Relaxed structures from a DFT study of the gas-phase protolysis ZrCl4 + (CH3)3CNH2 → Zr((CH3)3CNH)Cl3 + HCl

They can include metastable forms and fragments. Learned potentials proposed many of the starting structures.

A free molecule (4 C, 3 Cl, 10 H, 1 N and 1 Zr atoms, singlet), relaxed in ωB97X-D3(BJ):
19
pbc="F F F"
Zr 1.332 2.033 -0.813
C -0.302 -0.847 1.707
H -0.51 -1.925 1.791
H -1.048 -0.31 2.316
H 0.695 -0.648 2.129
C -0.366 -0.391 0.245
C -1.759 -0.65 -0.343
H -2.529 -0.104 0.225
H -1.802 -0.316 -1.391
H -2.007 -1.723 -0.307
C 0.698 -1.121 -0.581
H 1.706 -0.949 -0.17
H 0.676 -0.797 -1.635
H 0.519 -2.207 -0.571
N -0.076 1.054 0.176
H -0.738 1.595 0.727
Cl 0.939 4.274 -0.3
Cl 1.107 1.658 -3.122
Cl 3.465 1.373 -0.081

The reactants' complex (4 C, 4 Cl, 11 H, 1 N and 1 Zr atoms, singlet), relaxed in ωB97X-D3(BJ):
21
pbc="F F F"
Zr -0.444 1.543 2.28
Cl -0.505 3.138 3.992
Cl -1.639 2.808 0.693
Cl -1.611 -0.136 3.458
Cl 1.887 1.355 2.122
C 1.356 -1.28 -0.253
H 1.053 -2.234 0.212
H 1.983 -0.728 0.459
H 1.965 -1.518 -1.138
C 0.132 -0.464 -0.67
C -0.739 -1.279 -1.634
H -1.631 -0.708 -1.939
H -0.174 -1.531 -2.544
H -1.07 -2.222 -1.168
C 0.544 0.857 -1.321
H -0.335 1.456 -1.598
H 1.123 0.654 -2.234
H 1.173 1.455 -0.646
N -0.674 -0.176 0.567
H -0.773 -1.043 1.091
H -1.623 0.054 0.272
